C₁₄H₁₃N₅O₅S (space group P-1, no. 2); r2SCAN+rVV10; E_above_hull 210 meV per atom; atomization energy per atom 5.02 eV per atom; crystal density 1.68 g/cm³
Hf₂ZrInB (space group P4/mmm, no. 123); r²SCAN; average Bader charge of Hf 1.29 e; average Bader charge of Zr 1.36 e; average Bader charge of In -1.50 e; average Bader charge of B -2.45 e
Tl₃AgMn₂Se₆ (space group C2/m, no. 12); r²SCAN; centre of gravity of the occupied Mn 3d states with respect to the Fermi energy -3.37 eV; per-atom electron population of the occupied Se(4p) states 4.6; centre of gravity of the occupied Se 4p states with respect to the Fermi energy -2.81 eV
Y₂NiRh₄B₄ (space group Fmmm, no. 69); r²SCAN; ρλ product along the least favorable axis 24.7 ×10⁻¹⁶ Ω m²
CsAg₂I₃ (space group Pnma, no. 62); r2SCAN+rVV10; minimum Ag–I interatomic distance 2.81 Å; minimum Cs–I interatomic distance 3.81 Å
Zr₆NiAu₂ (space group P-62m, no. 189); r²SCAN; minimum Zr–Ni interatomic distance 2.57 Å; minimum Zr–Au interatomic distance 2.94 Å
ScCo₃P₂ (space group C2/m, no. 12); r²SCAN; ⟨V_Bader⟩(Sc) 10.0 Å3; ⟨V_Bader⟩(Co) 10.9 Å3; ⟨V_Bader⟩(P) 14.7 Å3
LaP6N12H4 (space group Aem2); r²SCAN; electric field gradient V_zz at La 14.3 ×10²¹ V/m²; EFG asymmetry (La) 0.89; abs(C_Q) for La 71.2 MHz; position of the highest-frequency peak in the lanthanum NQR spectrum 13.9 MHz
CoNiZnAl (space group P4mm); r²SCAN; electric field gradient V_zz at Al 0.03 ×10²¹ V/m²
V₅Ru₄Pt (space group P4/mmm, no. 123); r²SCAN; minimum V–Ru interatomic distance 2.49 Å; minimum V–Pt interatomic distance 2.75 Å
PuIn (space group P4/mmm, no. 123); r²SCAN; d_NN(In–In) 3.26 Å; d_NN(Pu–Pu) 3.26 Å
Y₁₂Co₆Ga (space group Im-3, no. 204); r²SCAN; plasma energy ħω_p 1.27 eV; square root of the mean-square Fermi velocity 1.48 ×10⁵ m/s; λ × ρ_0 49.3 ×10⁻¹⁶ Ω m²; spin polarization P of the electric current -29 %
C10H11ClCuN4O (space group P-1); r2SCAN+rVV10; effective mass of electrons in the [01−1] direction 14 m0
PdCuAg₂ (space group F-43m, no. 216); r²SCAN; Pd 4d contribution to N(E_F) in states per eV per Pd atom 0.23; Cu 3d contribution to N(E_F) in states per eV per Cu atom 0.082; Ag 4d contribution to N(E_F) in states per eV per Ag atom 0.043
La₂NI₂F (space group Ibam, no. 72); r2SCAN+rVV10; per-atom electron population of the occupied I(5p) states 5.3; occupied I 5p band center relative to the valence band maximum -1.82 eV; per-atom electron population of the occupied F(2p) states 5.5; occupied F 2p band center relative to the valence band maximum -5.51 eV
Pb₄Zr₃TiO₁₂ (space group I4mm, no. 107); r²SCAN; m_e* (DOS) 0.34 m0; electron effective density of states (Nc) at room temperature 5e+18 cm⁻³; energy difference between the first and second conduction bands 0.27 eV; hole eff. mass 0.65 m0; m_h* (DOS) 1.1 m0; valence band effective density of states N_v at room temperature 2.9e+19 cm⁻³
ZrPd₆Ag (space group P4/mmm, no. 123); r²SCAN; mean atomic volume 15.8 Å³ per atom
Th₅Pb₃ (space group P6₃/mcm, no. 193); r²SCAN; volume-normalized absorption cross section of a small nanosphere in water (400–700 nm) 15 μm²/μm³; volume-normalized absorption cross section of a small nanosphere in water (700–1350 nm) 4.4 μm²/μm³
TiRh₂Ir (space group P4/mmm, no. 123), Mössbauer hyperfine parameters of 193Ir; r²SCAN; Ir isomer shift relative to Ir metal 1.14 mm/s
SnS₂ (space group R-3m, no. 166); r2SCAN+rVV10; electric field gradient V_zz at Sn 1.05 ×10²¹ V/m²; EFG asymmetry (Sn) 0.00
NaYb(CO₃)F₂ (space group Pnma, no. 62); r²SCAN; crystal density 5.00 g/cm³
TiNbO4 (space group P-1); r2SCAN+U; B_0 195 GPa
K2MnI2Cl2 (space group C2/m); r2SCAN+U+rVV10 shifted to the HSE06 gap; zero-frequency electronic refractive index 1.81; electronic contribution to the dielectric constant 3.28; 589 nm refractive index 1.85; Δn(λ → ∞) 0.060; optical birefringence at 589 nm 0.072; ν_d 27
Zr₂Ir₂Zn (space group Immm, no. 71); r²SCAN; real permittivity ε′ at 633 nm 0.34; imaginary part of the dielectric constant at a wavelength of 633 nm 14
C8H8S4 (space group P21/c); r2SCAN+SOC; valence-band spin-splitting energy 0.00 meV; valence-band spin-splitting strength α_v 0.00 eV Å; spin splitting Δ_CB 0.00 meV; spin-splitting strength α in the conduction band 0.00 eV Å
NaMg₂TiF₈ (space group Cmmm, no. 65); r2SCAN+U shifted to the HSE06 gap; a-axis refractive index at 589 nm 1.44; refractive index along the b axis at 589 nm 1.41; real part of the refractive index for E ∥ c at 589 nm 1.44
PbMn(SeO₄)₂ (space group R32, no. 155); r2SCAN+U; size of the spin moment per manganese atom with spin-orbit interaction included 4.31 Bohr magnetons; total spin magnetic moment with spin-orbit coupling 5.00 μB per formula unit
CaCuCrSe₃ (space group P2₁/m, no. 11); r²SCAN; hole effective mass along [010] 0.30 m0; hole eff. mass (2° from a) 3.9 m0
LaAu₂Sn (space group Fm-3m, no. 225); r²SCAN; per-atom electron population of the occupied La(5d) states 2.3; centre of gravity of the occupied La 5d states with respect to the Fermi energy -3.11 eV; per-atom electron population of the occupied La(4f) states 0.2; centre of gravity of the occupied La 4f states with respect to the Fermi energy -2.51 eV; per-atom electron population of the occupied Au(5d) states 9.6; centre of gravity of the occupied Au 5d states with respect to the Fermi energy -4.62 eV
Cu5AuZn2 (space group Pbam); r²SCAN; Cu 3d contribution to N(E_F) in states per eV per Cu atom 0.089; Au 5d contribution to N(E_F) in states per eV per Au atom 0.073; Zn 3d contribution to N(E_F) in states per eV per Zn atom 0.006
MnInF₄ (space group P-1, no. 2); r2SCAN+U; ⟨V_Bader⟩(Mn) 10.0 Å3; ⟨V_Bader⟩(In) 15.8 Å3; ⟨V_Bader⟩(F) 12.6 Å3
MnRu6Ga5 (space group Cmmm); r²SCAN; mean atomic volume 13.4 Å³ per atom